Simulation summary

According to r2SCAN+rVV10, antipolar orthorhombic Pbca HfO2 (clamped to the polar phase's (111) plane at +1% biaxial strain, in its own lowest orientation) has an effective coordination of Hf atoms of 6.9, a mean interatomic distance from Hf to its bonded neighbors of 2.143 angstrom, an effective coordination of O atoms of 3.5 and a mean interatomic distance from O to its bonded neighbors of 2.141 angstrom.

At the r²SCAN level, a Zn atom (neighbours O at 1.93, 1.96, 1.97 and 2.02 Å; nearest metal Zn at 2.97 Å; 2.41 Å from the defect) at interstitial H (charge 0; as H on metal; nearest metals Zn at 1.7 Å, Zn at 1.7 Å, Zn at 2.4 Å, Zn at 2.5 Å and Zn at 2.9 Å) in amorphous ternary oxide containing indium and zinc in a mole ratio of 1 to 5 (remark: a learned potential made the glass; the structure isn't a minimum in HSE06; the isotropic part lacks core polarization; this form is never the stable one in HSE06) shows a ⁶⁷Zn isotropic hf coupling of -9.1 MHz, a smallest-magnitude ⁶⁷Zn A-tensor principal component of -8.2 MHz, a ⁶⁷Zn hyperfine coupling A_yy (intermediate-magnitude principal value) of -8.4 MHz and a zinc-67 principal hyperfine parameter A of largest magnitude of -10.6 MHz.

According to r²SCAN, O substituting for Si in an off-center position in orthorhombic HfSi2 in No. 63 (the 4c Si site whose nearest neighbor is Si at 2.58 Å) (remark: not checked against measurements) has a defect formation energy relative to the lowest-energy O site at the Hf-rich limit where a native defect becomes spontaneous of 1.05 eV, a defect formation energy relative to the lowest-energy O site at the Si-rich limit where a native defect becomes spontaneous of 1.55 eV and a formation energy relative to the most stable O site, at the midpoint of the chemical potential range of 1.05 eV.

At the HSE06 (partly with r2SCAN force constants) + T-matrix and Boltzmann transport level, a substitutional Mo impurity at the Si site in 4H-SiC in No. 186 (4H polytype, quasi-cubic (k) Si site, charge +2, no free-carrier scattering, 1e20 defects/cm³, averaged over directions) (remark: the same calculation in r2SCAN missed its lab check on dopants that give free carriers; the defect's scattering is probably a little low; from a small supercell, whose images affect the defect strongly) shows a phonon heat conductivity at a temperature of 200 K of 275 W m⁻¹ K⁻¹, a phonon heat conductivity at a temperature of 400 K of 131 W m⁻¹ K⁻¹ and a phonon heat conductivity at a temperature of 600 K of 91.6 W m⁻¹ K⁻¹.

According to r²SCAN, an O atom (bonded to 3 Ga at 1.85 to 1.88 Å) in amorphous ternary oxide containing gallium and zinc in a mole ratio of 5 to 1 (defect-free, quenched sample 2) (remark: such values missed their lab check; a learned potential made the glass) has a ¹⁷O C_Q of 5.94 MHz and an electric-field-gradient (EFG) asymmetry η of 0.50.

At the r2SCAN+rVV10 with HSE06 band edges level, Cu on B's site in h-BN in P63/mmc (remark: this method missed its lab check on levels) shows a zero-phonon line for hole capture in charge state -1 of 3.09 eV, a relaxation energy E_rel (hole capture, initial charge -1) of 0.37 eV, a ⟨ħω⟩ (h⁺ capture, initial q = -1) of 130 meV, a crossing-point barrier for nonradiative multiphonon hole capture by the center in charge state -1 of 4.94 eV and a PL band width W(300 K) for hole capture by the -1 state of 0.52 eV.

According to r²SCAN, an O atom (of a hydroxyl; neighbours In at 2.17 Å (which has 5 O), In at 2.24 Å (6 O), In at 2.33 Å (6 O); H at 0.977 Å; 0.98 Å from the defect) at interstitial H (charge +1; as a hydroxyl; nearest metals In at 2.5 Å, In at 2.6 Å, In at 2.8 Å, Ga at 3.1 Å and In at 3.1 Å) in non-crystalline In–Ga–Zn oxide with [In]:[Ga]:[Zn] = 4:1:1 (remark: not checked against measurements; a learned potential made the glass; without the cell's charged background, about 0.2 eV higher per unit of positive charge; with the core hole its sign may differ) has an O 1s XPS binding energy shift (initial-state approximation) referenced to the mean of all O sites in the defect-free film of 1.25 eV and an initial-state O 1s core-level binding energy shift relative to the same atom in the defect-free structure of 1.88 eV.

At the r2SCAN+rVV10 level, polar orthorhombic (Pca21) HfO2 with Er on 12.5% of the cation sites and compensating vacancies on 3.12% of the O sites (stress-free, one quasi-random Hf28Er4O62 cell) shows a Q_Bader(Er), mean of 2.21 e, a Q_Bader(Hf), mean of 2.72 e and a Q_Bader(O), mean of -1.37 e.